DFT results

With r2SCAN, we obtain for silver iodate (AgIO3) (R-3, No. 148) a density ρ of 5.73 g cm⁻³, a decomposition energy (negative if stable) of 66 meV atom⁻¹ and a cohesive energy of 2.78 eV atom⁻¹. Experiment gives AgIO3 (orthorhombic, Pca21) a density of 5.89 g/cm³. Calculations on CoO3H3 (P1, No. 1) with r2SCAN+U+rVV10 yield a density ρ of 3.66 g cm⁻³ and a decomposition energy (negative if stable) of 19 meV atom⁻¹. Experimentally, CoO3H3 (phase not stated) has a density of 4.46 g/cm³. Calculations on elpasolite AlKCs2F6 (Fm-3m, No. 225) with r2SCAN yield a density ρ of 4.25 g cm⁻³, a decomposition energy (negative if stable) of -40 meV atom⁻¹ and a cohesive energy of 4.57 eV atom⁻¹. Calculations on Mn2CuGe (P4/nmm) with r2SCAN+rVV10 yield a density ρ of 7.86 g cm⁻³, a decomposition energy (negative if stable) of 59 meV atom⁻¹, a cohesive energy of 3.88 eV atom⁻¹ and a density of states at the Fermi level of 0.37 per eV per atom.